Compound; Case; Theory; Remark; +5/+4 CTL referenced to the VBM of amorphous InGa3Zn2O8 [eV]
N on O's site near the interface of amorphous Al2O3 on amorphous InGa3Zn2O8; 6.3 Å into the amorphous InGa3Zn2O8 from interface 1; HISS; "one site in one model; includes a wider rearrangement of the stack; an unsure charge correction; the same calculation in HSE06 missed its lab check"; 2.16